- the aqueous cleavage of the Si-O bond of Si(OSiH3)2F-OSiH3 (a cluster model of SiO2) by water (helped by H2PO4⁻), 3 further explicit waters, etchant at 1 mol/L, associative path: PBE0-D3(BJ)/SMD//B3LYP-D4 (remark: this method missed its lab check; in ωB97M-V/SMD it lies below a neighboring minimum, so is no barrier from that side) G(TS3, H transfer) − G(isolated reactants) at 25 °C 39.1 kJ mol⁻¹
- GaAs (space group F-43m), under a constant hydrostatic tension of 2 GPa, in tension along [100], other stresses relaxed, stress and strain counted from the hydrostatic state: DFT-r2SCAN (remark: on a k-mesh that may miss the band edges) theoretical E_g at 27.5% strain in tension 0.00 eV, theoretical E_g at 30% strain in tension 0.00 eV, theoretical E_g at 32.5% strain in tension 0.00 eV, theoretical E_g at 35% strain in tension 0.00 eV, theoretical E_g at 37.5% strain in tension 0.00 eV
- a free-standing (001) film of 6 cation layers cut from monoclinic (P21/c) ZrO2, with 1 HCl taken up on each face per 27 Å² cell: r2SCAN+rVV10 (remark: not checked against measurements; sensitive to the arrangement of H) mean bond length of Cl bound to 1 cation (at the face with the lower vacuum level) 2.50 Å, mean Bader charge of Cl bound to 1 cation (at the face with the lower vacuum level) -0.70 e, mean bond length of oxygen with 2 cation neighbours on the face of lower vacuum level E_vac 1.98 Å, ⟨q_Bader⟩ of O bound to 2 cations at the lower-E_vac surface -1.25 e, mean bond length of oxygen with 3 cation neighbours on the face of lower vacuum level E_vac 2.08 Å, ⟨q_Bader⟩ of O bound to 3 cations at the lower-E_vac surface -1.30 e
- gaseous HfCpBr, name: bromo(cyclopentadienyl)hafnium: CCSD(T)//ωB97X-D3(BJ) (remark: not checked against measurements; a ground state's spin is unsure) vertical IP 6.69 eV, adiabatic ionization energy 6.52 eV, electron affinity (vertical) 0.79 eV, adiabatic electron affinity (AEA) 0.84 eV
- ZrSiO4 (space group I4_1/amd), point defect P_Zr: DFT-HSE06 (remark: a charge may not be stable; the carriers may be the host's own; this method missed its lab check) minimum stable charge state -3 e
- diamond cubic Si (space group Fd-3m), (Sb_Si–V_Si) defect complex, total magnetization (μB): 0 for q = +1, 1 for q = 0: DFT-HSE06 (remark: the spin is unsure; other motions may carry the capture; such barriers missed their lab check, and real ones can be far lower) Marcus barrier for electron capture in charge state +1 1.34 eV
- amorphous oxide of In and Zn in the atomic ratio 1:3, random O atom, defects: none: r2SCAN with a full core hole (remark: such values missed their lab check; a learned potential made the glass) O K-edge XAS centroid (528–548 eV, 1 eV broadening, calibrated to the measured ZnO peak), averaged over the 6 sites bonded to 2 In and 2 Zn 538.45 eV, O K-edge XAS centroid (528–548 eV, 1 eV broadening, calibrated to the measured ZnO peak), averaged over the 3 sites bonded to 3 In and 1 Zn 538.28 eV, O K-edge XAS centroid (528–548 eV, 1 eV broadening, calibrated to the measured ZnO peak), averaged over the 11 sites bonded to 1 In and 3 Zn 538.54 eV, center of gravity of the O K-edge absorption from 528 to 548 eV (mean of the 6 sites coordinated to 4 Zn, 1 eV broadening, energy scale calibrated to the measured ZnO peak) 538.66 eV
- amorphous In-Ga-Zn oxide (In:Ga:Zn = 2:2:1), Zn atom (with a share of the trapped electrons; neighbours O at 2.02, 2.09 and 2.22 Å; nearest metal Zn at 2.50 Å; 5.04 Å from the defect) at interstitial H (charge -1; as a hydroxyl; nearest metals Ga at 2.4 Å, Zn at 2.6 Å, Zn at 2.6 Å, In at 2.8 Å and Ga at 2.9 Å): LAK ΔSCF on r2SCAN geometries (remark: not checked against measurements; a learned potential made the glass; it may ionize in a larger cell; metals trap two of the electrons, and in HSE06 such forms are almost never as stable as charge +1; without the cell's charged background, about 0.2 eV higher per unit of positive charge) Zn 2p core-level shift (CLS) from the mean Zn binding energy in the pristine film -0.28 eV
- hydrogenated amorphous silicon carbide (SiC:H) with 42% H (modelled as Si40C44H60), one triplet O2 molecule: rev-vdW-DF2 on r2SCAN+rVV10 geometries (remark: not checked against measurements; the glass is a bond-switching model; the search can miss sites where the gas takes an electron or reacts; in some cells the gas is partly an ion, which semilocal DFT favours, or another electronic state may be lower) median permeation barrier over 5 cells (highest point on the lowest-barrier path through the glass, relative to the free gas) 1.48 eV, median diffusion barrier over 5 cells (highest point on the lowest-barrier path through the glass, relative to the lowest-energy site) 1.31 eV
- h-BN-like AlN with 33.3% Sc substitution on the cation sublattice, layers constrained to be planar, epitaxially strained to the (0001) plane of the wurtzite phase at +3% biaxial strain, single Al32Sc16N48 SQS: r2SCAN+rVV10 cell volume per cation 21.29 Å3, axial ratio c/a 1.297, mean of the two in-plane normal stresses (positive in tension) -8.9 GPa
- breakup of the free negative ion MgHCl⁻ into MgCl⁻ and H fragments: ωB97M-V//ωB97X-D3(BJ) (remark: not checked against measurements) energy change on dissociation at 0 K 1.83 eV
- amorphous HfO2 surface with an OH density of 6.7 nm⁻², reaction MoCl5 → MoCl4* + Cl* at a full inhibitor layer of butanethiol (bound by BuSH + OH* → C4H9S* + H2O; 3.3 per nm²), 1.19 nm² supercell, gas pressure 10 Pa: transition-state theory on r2SCAN+rVV10 (remark: not checked against measurements; from a constrained structure, not a true saddle; one patch of a glass that a learned potential made; with estimated vibrations) log10 A (s⁻¹), reaction from the adsorbed state, 400 °C 13.2, common logarithm of the forward reaction rate coefficient (per second, from the adsorbed state) at 400 °C 2.9
- bare GaN(10-10), O atom (bonded to H and C; donating an H bond to N) of intact adsorbed acetic acid, coverage 1.01 per nm²: r2SCAN ΔSCF on r2SCAN+rVV10 geometries (remark: not checked against measurements; at best metastable, as a reacted form is lower) O 1s CLS vs. gaseous AcOH (O site bonded to H and C) -3.69 eV, initial-state part of the O 1s shift (relative to O bonded to H and C in gaseous AcOH) -1.62 eV, final-state (screening) part of the O 1s shift (relative to O bonded to H and C in gaseous AcOH) -2.07 eV
- an isolated pair of neutral Sr and Pb atoms, lowest electronic state found: scalar-relativistic r2SCAN energy of the next electron configuration found above the lowest at 1.5 Å separation 0.86 eV, energy of the next electron configuration found above the lowest at 1.6 Å separation 0.75 eV, energy of the next electron configuration found above the lowest at 1.8 Å separation 0.52 eV, energy of the next electron configuration found above the lowest at 2 Å separation 0.20 eV, energy of the next electron configuration found above the lowest at 2.2 Å separation 0.26 eV, energy of the next electron configuration found above the lowest at 2.4 Å separation 0.02 eV
- Mo(110), with half a layer of O in threefold hollows (2×1), surface Mo atom (bonded to H, O and 10 Mo; 1.1 Å below the adsorbate-free surface's top heavy atom) beside reacted GeH4 (split into GeH3 (on Mo) and H (on Mo)), coverage 0.89 per nm²: PBEsol ΔSCF on r2SCAN+rVV10 geometries (remark: its lab check passed, but had no case like this; other products may be lower) Mo 3d5/2 binding energy (referenced to the Fermi level, calibrated to one measured line) 228.04 eV, Mo 3d5/2 chemical shift referenced to the substrate's own Mo 3d5/2 line 0.15 eV
- InAl7N8 (space group Cm), Be on Al's site, an ordered alloy, on the 4b site with 4 N neighbours at a mean 1.89 Å: DD-RSH-CAM (remark: a lower state may be missing; this method missed its lab check) (0/+) thermodynamic transition level above the valence band edge 0.12 eV, (0/+) thermodynamic transition level below the conduction band edge 5.11 eV, (−/0) thermodynamic transition level above the valence band edge 1.69 eV, (−/0) thermodynamic transition level below the conduction band edge 3.53 eV